Calculated properties

When the gas-phase reaction AlBr → Al + Br is calculated with a collision-limit estimate on PBE0-D3(BJ) with Lindemann falloff (remark: not checked against measurements), the log10(k_max / s⁻¹) at 300 °C in 100 Pa N2, with k_max an upper bound on the rate constant is -32.2.

When WCl5(AsH3) → WCl4(AsH3) + Cl (gas phase) is calculated with r²SCAN-D4//ωB97X-D3(BJ) (remark: not checked against measurements), the BDE(0 K) is 2.83 eV.

We ran ωB97M-V//ωB97X-D3(BJ) on the gas-phase ligand exchange Rh(acac)(cod) + Si2H6 → RhH(cod) + CH3C(O)CHC(CH3)OSiH2SiH3 (acac: acetylacetonate, cod: 1,5-cyclooctadiene) (remark: not checked against measurements) and found that its H(products) − H(reactants) at 298 K is 143.4 kJ/mol, its reaction Gibbs energy ΔrG at 100 °C and 1 bar is 128.2 kJ/mol, its reaction Gibbs energy ΔrG at 200 °C and 1 bar is 123.9 kJ/mol, its reaction Gibbs energy ΔrG at 300 °C and 1 bar is 119.7 kJ/mol and its reaction Gibbs energy ΔrG at 400 °C and 1 bar is 115.4 kJ/mol.

When a Zn atom (with a share of the trapped electrons; neighbours O at 1.90 and 1.94 Å; nearest metal Ga at 2.57 Å; 1.44 Å from the defect) at an O vacancy (charge 0; the missing O was bonded to 1 In, 1 Ga and 1 Zn; nearest metals Zn at 1.4 Å, Ga at 1.7 Å, In at 1.9 Å, Zn at 2.8 Å and Zn at 3.4 Å) in amorphous InGaZnO4 of low density (5.53 g/cm³) is calculated with r²SCAN ΔSCF (remark: not checked against measurements; a learned potential made the glass), the EB(Zn 2p) − ⟨EB(Zn 2p, defect-free film)⟩ is 0.37 eV.

When Ca and Zr co-doped wurtzite AlN (8.33% and 8.33% of cation sites, respectively) ((0001) film at -2% biaxial strain, one quasi-random Al40Ca4Zr4N48 cell, single domain) is calculated with r²SCAN+rVV10, the clamped-ion piezoelectric constant e33 is -0.59 C/m2, the ion-relaxation contribution to e33 is 1.86 C/m2 and the clamped-ion C33 is 449 GPa.

When B4-type AlN with 25% of its cation sites occupied by La, columnar dopant ordering along the c axis (stress-free, Al36La12N48 cell) is calculated with r2SCAN (remark: the same calculation in r2SCAN+rVV10 missed its lab check), the thickness coupling coefficient kt² is 1.4 %.

When the bcc Mo(110) / about 15 Å of melt-quenched TaN / bcc Mo(110) junction (mean of 3 small samples, listed from the bottom up, close-packed rows parallel) is calculated with r²SCAN + Landauer transport (remark: this method missed its lab check on sharp joins of pure metals; a learned potential made the glass), the resistance-area product is 5.79 fΩ m².

When breithauptite (NiSb) (space group P63/mmc) (r2SCAN structure) is calculated with HSE06 + Boltzmann transport with a constant relaxation time (remark: the same calculation in r2SCAN missed its lab check on Hall coefficients for a constant mean free path; the mean Hall coefficient's sign depends on the scattering that is assumed), the ordinary RH (B ∥ a, B → 0, 295 K) is 0.938 ×10⁻¹⁰ m³/C, the low-field ordinary Hall coeff. (295 K, B ∥ c, n-type negative) is -0.429 ×10⁻¹⁰ m³/C and the direction-averaged ordinary low-field Hall coefficient RH at 295 K (negative for electrons) is 0.482 ×10⁻¹⁰ m³/C.

We ran B3LYP-D4/C-PCM on the oxidation of the Si-Si bond in the silicon cluster model SiH2(SiH3)-SiH3 by HOCl in aqueous solution (3 further explicit waters, etchant at 1 mol/L, one-step oxidation) (remark: this method missed its lab check) and found that its free-energy increase ΔG at 25 °C between the two states identified by ωB97M-V as setting the barrier is 99.8 kJ/mol.

When CH3O* → HCHO* + H* on Rh(111) is calculated with harmonic transition-state theory on rev-vdW-DF2 (remark: this method missed its lab check on barriers), the log10 of the forward rate constant in s⁻¹ at 200 °C is 7.9, the log10 of the forward rate constant in s⁻¹ at 300 °C is 8.7, the log10 of the forward rate constant in s⁻¹ at 400 °C is 9.3 and the 300 °C reverse rate constant per site at unit coverages, log10(k/s⁻¹) is 6.9.

We ran r²SCAN-D4//ωB97X-D3(BJ) on the gas-phase dissociative ionization e⁻ + SeMe(NHMe) → Se(NHMe)⁺ + CH3 + 2 e⁻ (remark: not checked against measurements) and found that its thermodynamic threshold (T = 0 K) is 10.17 eV.

When the reaction N-[C4H8O]* + HfCp2Me2 → N-Hf(C5H5)2Me* + [C4H8O]Me* (HfCp2Me2 = bis(cyclopentadienyl)dimethylhafnium) at a full inhibitor layer of butanal (bound by butanal → C4H8O*; 0.9 per nm²) on amorphous Si3N4 with surface densities of 4.3 NH2 and 4.3 NH per nm² (1.16 nm² cell, gas at 10 Pa) is calculated with transition-state theory on optB88-vdW//r²SCAN+rVV10 (remark: not checked against measurements; a structure isn't fully relaxed; from a constrained structure, not a true saddle; its edge-sharing tetrahedra may be unusually reactive; one patch of a glass that a learned potential made; the slab has a lower form; with estimated vibrations), the log10 of the rate constant from the adsorbed state in s⁻¹ at 250 °C is -32.0.